{"formula": "(2×1)-reconstructed Si(100) surface with each dimer atom capped by one H", "case": "O atom (in C5H9O2; bonded to C, and to Si of the surface; accepting an H bond from O) of reacted acetylacetone (enol) (turned into C5H9O2 (with H from the slab, on Si)), surface concentration Γ = 0.85 nm⁻²", "xc": "r2SCAN+rVV10", "remark": "other products may be lower", "internuclear distance of the oxygen-carbon bond [Å]": 1.46, "O–Si(surf) bond length [Å]": 1.66, "d(H···A) of the H-bond accepted from O [Å]": 1.82, "height relative to the topmost heavy atom of the surface before adsorption [Å]": 1.6}